First-principles data

compound  system  theory  remark  result
*AlH(CH3)I → *Al(CH3)I + *H on theta-CuAl2(001) (Al-terminated)  -  optB88-vdW//rev-vdW-DF2  this method puts whole depositions too far uphill  energy change of the surface reaction, each species adsorbed on its own 0.14 eV
(0001) LaF3 surface  ligand transfer F* + Sn(acac)2 → acac* + SnF(acac), which hands acac to a top La atom (originally bonded to 9 F), 1.33 nm² cell  rev-vdW-DF2//r2SCAN+rVV10  not checked against measurements; the ligand ends on another atom  overall reaction energy, separated reactants to separated products -0.19 eV; desorption energy of the volatile product 0.69 eV
Mo native oxide, modeled as a-MoO3 with 4.1 OH/nm²  reaction [C2H5O]* + Hf(NMe2)4 → NMe2* + [C2H5O]Hf(NMe2)3 (Hf(NMe2)4 = tetrakis(dimethylamido)hafnium) at a full inhibitor layer of ethanol (bound by EtOH + OH* → C2H5O* + H2O; 3.4 per nm²), less one molecule per cell,, 1.46 nm² cell  rev-vdW-DF2//r2SCAN+rVV10  not checked against measurements; one patch of a glass that a learned potential made  energy of the adsorbed products relative to the separated reactants -1.67 eV; overall reaction energy, separated reactants to separated products -0.77 eV
RhF5* → RhF4* + F* on Al/Rh-terminated RhAl(110)  -  optB88-vdW//rev-vdW-DF2  this method puts whole depositions too far uphill  energy change of the surface reaction, each species adsorbed on its own -1.79 eV
CH3NH2* → CH2NH2* + H* on Ni/Si-terminated NiSi(111)  -  r2SCAN+rVV10//rev-vdW-DF2  not checked against measurements  energy change of the surface reaction, each species adsorbed on its own -0.30 eV
surface reaction CCCHCHCC(ads) + O(ads) → CCCHCCC(ads) + OH(ads) on Mo(321)  -  RPBE//rev-vdW-DF2  not checked against measurements  energy change of the surface reaction, each species adsorbed on its own 0.89 eV
reaction chain-C6* → CCCC* + C2* on Si-terminated tetragonal WSi2(112)  chain-C6: a chain of bare carbon atoms  rev-vdW-DF2  not checked against measurements  energy change of the surface reaction, each species adsorbed on its own 1.28 eV
H-precovered 4H-SiC(0001) surface with bilayer steps, bare only where the reaction needs open sites  reaction NH2* → NH* + H* (decomposition of an adsorbed fragment; the group's H moves to a surface C atom that is two bonds from its site) at two neighbouring atoms of a step's edge (C-NH2 and bare C), 2.62 nm² cell  RPBE//r2SCAN+rVV10  not checked against measurements; the reference surface relaxed to a lower form  Δ_rE -0.36 eV
bare Ru(0001) surface  reaction Hf(NEtMe)4 → C12H31HfN4* + H* (by C-H scission; Hf(NEtMe)4 = tetrakis(ethylmethylamido)hafnium) at a full inhibitor layer of ethanol (bound by EtOH → C2H5O* + ½ H2; 5.7 per nm²), 1.57 nm² cell  optB88-vdW//r2SCAN+rVV10  not checked against measurements; a product has no bond to the surface, and might desorb; the inhibitors move aside, over an unknown barrier  energy of the adsorbed products relative to the separated reactants 0.51 eV
ZrO2(-111) (monoclinic, fluorinated surface, 18.0 F/nm²)  ligand transfer F* + BCl3 → Cl* + BFCl2, which hands Cl to a top Zr atom (originally bonded to 5 F and 3 O; already with 2 Cl in place of as many F), 1.33 nm² cell  rev-vdW-DF2//r2SCAN+rVV10  not checked against measurements; a surface atom is also pulled from its site; the starting surface has a lower form; the surface is metastable, as it has a lower form  overall reaction energy, separated reactants to separated products -0.14 eV; reaction energy from the separated reactants to the adsorbed products, before desorption -0.33 eV; desorption energy of the volatile product 0.20 eV
the reaction SiH2I2* → SiH2I* + I* on Co/Si-terminated CoSi(100)  -  r2SCAN+rVV10//rev-vdW-DF2  not checked against measurements; an adsorbate has partly split; the slab's lower magnetic state isn't used  energy change of the surface reaction, each species adsorbed on its own -0.58 eV
the reaction Al(N(CH3)3)* → Al* + N(CH3)3* on Al/Sc-terminated Al3Sc(111)  -  RPBE//rev-vdW-DF2  this method puts whole depositions too far uphill  energy change of the surface reaction, each species adsorbed on its own 0.20 eV
reaction NiCp(NO)* → Ni(Cp)* + NO* on Al/Ni-terminated NiAl(110)  -  RPBE//rev-vdW-DF2  this method puts whole depositions too far uphill  energy change of the surface reaction, each species adsorbed on its own 0.17 eV
SiH3SiH2(ads) → SiH3(ads) + SiH2(ads) on mixed-terminated (Co/Si) CoSi2(110)  -  optB88-vdW//rev-vdW-DF2  not checked against measurements; a bond is so stretched that an adsorbate may be little more than its pieces  energy change of the surface reaction, each species adsorbed on its own -0.02 eV
bare W(110)  reaction [C4H7O]* + MoO2Cl2 → Cl* + [C4H7O]MoO2Cl* at a full inhibitor layer of butanal (bound by butanal → C4H7O* + ½ H2; 4.0 per nm²), 1.48 nm² cell  rev-vdW-DF2//r2SCAN+rVV10  not checked against measurements  energy of the adsorbed products relative to the separated reactants -0.99 eV
α-cristobalite SiO2(101) at a hydroxyl coverage of 4.9 nm⁻² (one OH per silanol Si)  reaction O-InMe2* + H → O-InMe(CH2)* + H2 (hydrogen abstraction by a radical; following O-H* + InMe3 → O-InMe2* + CH4; the grafted In is bonded to one O and one OH of the surface), 1.63 nm² cell  rev-vdW-DF2//r2SCAN+rVV10  not checked against measurements  overall reaction energy ΔE (isolated reactants → isolated products) -0.10 eV; reaction energy from isolated reactants to adsorbed products (before desorption) -0.17 eV; E_des of the gas-phase product 0.07 eV
reaction Rh(Me-amd)* + O* → Rh* + CH3NC(CH3)(O)NCH3* on Rh(111)  Me-amd: N,N'-dimethylacetamidinate  rev-vdW-DF2  this method puts whole depositions too far uphill  energy change of the surface reaction, each species adsorbed on its own 1.02 eV
dissociation of adsorbed CH2OH into CHOH* and H* on Si-terminated NbSi2(10-12)  -  rev-vdW-DF2  not checked against measurements; the surface itself rearranges  energy change of the surface reaction, each species adsorbed on its own 0.30 eV
MoSi2(10-11) surface reaction SiFI* → SiF* + I* (hexagonal crystal structure, Si-terminated slab)  -  rev-vdW-DF2  not checked against measurements; the surface itself rearranges  energy change of the surface reaction, each species adsorbed on its own -0.51 eV
amorphous AlN  reaction Al-N + NH3 → Al-NH2 + H-N of one molecule with one Al-N bond, at one 2.06 Å bond picked as typical, with the attacked Al bonded to 4 N, and the leaving N to 5 Al at angles of 90°, 96°, 110° and 154° to the bond  rev-vdW-DF2 on r2SCAN+rVV10 geometries  the same calculation in r2SCAN+rVV10 missed its lab check on reaction energies; a learned potential made the glass; other bonds change too; the search is unsure in glasses with a metal; the molecule falls apart with no barrier; includes a lasting rearrangement of the glass  product-state energy with the free molecule plus empty glass as the zero of energy (negative = more stable) 3.30 eV
a-Hf2Si2O5N2  reaction Si-N + NH3 → Si-NH2 + H-N of one molecule with one Si-N bond, at one 1.78 Å bond picked for a low transition state, with the attacked Si bonded to 2 O and 2 N, and the leaving N to 1 Si and 3 Hf at angles of 98°, 112° and 136° to the bond  r2SCAN+rVV10  this method missed its lab check on reaction energies; a learned potential made the glass; other bonds change too; the search is unsure in glasses with a metal  product-state energy with the free molecule plus empty glass as the zero of energy (negative = more stable) -0.44 eV
amorphous hydrogenated silicon carbide (a-SiC:H) containing 42 at.% hydrogen (Si40C44H60 model)  reaction Si-CH3 + H2O → Si-OH + CH4 of one molecule with one Si-CH3 bond, at one 1.88 Å bond picked as typical, with the attacked Si bonded to 4 C, and the leaving C to 3 H and 1 Si at angles of 106°, 108° and 120° to the bond  r2SCAN+rVV10  this method missed its lab check on reaction energies; the glass is a bond-switching model  overall reaction energy from the separated molecule and glass to the reacted glass and gaseous by-product (negative if exothermic) -1.25 eV
amorphous HfAl2O5  reaction Hf-O + HF → Hf-F + H-O of one molecule with one Hf-O bond, at one 2.29 Å bond picked as typical, with the attacked Hf bonded to 7 O, and the leaving O to 3 Hf at angles of 94° and 103° to the bond  PBE0-D3(BJ) on r2SCAN+rVV10 geometries  the same calculation in r2SCAN+rVV10 missed its lab check on reaction energies; a learned potential made the glass; other bonds change too; the search is unsure in glasses with a metal; the molecule falls apart with no barrier  product-state energy with the free molecule plus empty glass as the zero of energy (negative = more stable) -0.61 eV
Si27C18O45H54 model of porous organosilicate glass (SiCOH) with two methyls for every three silicon atoms  reaction Si-O + HBr → Si-Br + H-O of one molecule with one Si-O bond, mean over 3 typical bonds  rev-vdW-DF2 on r2SCAN+rVV10 geometries  the same calculation in r2SCAN+rVV10 missed its lab check on reaction energies; the glass is a bond-switching model  product-state energy with the free molecule plus empty glass as the zero of energy (negative = more stable) 0.32 eV
Si(100)(2×1)-H, one H atop each dimer atom  etch step (*Si)2(*SiH)SiCl + HCl(g) → (*Si)2SiCl2 + *SiH2 (HCl breaking the Si-Si dimer bond), 1.18 nm² cell  RPBE//r2SCAN+rVV10  not checked against measurements  energy of reaction, separated reactants to product 0.04 eV
OH-terminated amorphous Al2O3 (7.2 OH nm⁻²)  reaction O-H* + WCl5 → O-WCl4* + HCl at a full inhibitor layer of bis(dimethylamino)dimethylsilane (bound by SiMe2(NMe2)2 + H* → SiC4H12N* + C2H7N; 1.8 per nm²), 1.11 nm² cell  r2SCAN+rVV10  not checked against measurements; one patch of a glass that a learned potential made; the slab has a lower form  energy of the adsorbed products relative to the separated reactants -1.14 eV; overall reaction energy, separated reactants to separated products -1.06 eV
a-Zr2Al2O7  reaction Al-O + NH3 → Al-NH2 + H-O of one molecule with one Al-O bond, at one 1.96 Å bond picked as typical, with the attacked Al bonded to 5 O, and the leaving O to 1 Al and 2 Zr at angles of 102° and 139° to the bond  rev-vdW-DF2 on r2SCAN+rVV10 geometries  the same calculation in r2SCAN+rVV10 missed its lab check on reaction energies; a learned potential made the glass; other bonds change too; the search is unsure in glasses with a metal; the attacked bond doesn't fully break  product-state energy with the free molecule plus empty glass as the zero of energy (negative = more stable) 1.71 eV
β-ZrF4(100) decorated with a single ZrF4 unit  ligand transfer F* + Hacac → acac* + HF, which hands acac to the added Zr atom (originally bonded to 6 F), 1.54 nm² cell  HSE06-D3(BJ)//r2SCAN+rVV10  not checked against measurements; a surface atom is also pulled from its site  overall reaction energy, separated reactants to separated products -0.75 eV; reaction energy from the separated reactants to the adsorbed products, before desorption -1.34 eV; desorption energy of the volatile product 0.59 eV
bare TiN(100)  reaction C4H9S* + H2 → BuSH + H* at a full inhibitor layer of butanethiol (bound by BuSH → C4H9S* + ½ H2; 5.6 per nm²), 1.78 nm² cell  rev-vdW-DF2//r2SCAN+rVV10  r2SCAN+rVV10 missed its lab check on layers' densities and losses  energy of the adsorbed products relative to the separated reactants 0.62 eV; overall reaction energy, separated reactants to separated products 1.36 eV; E_des of the gaseous product 0.74 eV
the reaction Ta((CH3)3CN)(N(CH3)2)2* → Ta((CH3)3CN)(N(CH3)2)* + N(CH3)2* on Si-terminated TaSi2(10-12)  -  RPBE//rev-vdW-DF2  this method puts whole depositions too far uphill  energy change of the surface reaction, each species adsorbed on its own -0.78 eV
CHNH* fragmentation step giving CH* + NH* on an Ni(111) slab  -  rev-vdW-DF2  not checked against measurements  energy change of the surface reaction, each species adsorbed on its own -0.47 eV
MoO(NH)Cl3_ads → MoOCl3_ads + NH_ads on Mo2N(001) (β phase, Mo/N surface termination)  -  RPBE//rev-vdW-DF2  this method puts whole depositions too far uphill  energy change of the surface reaction, each species adsorbed on its own -0.40 eV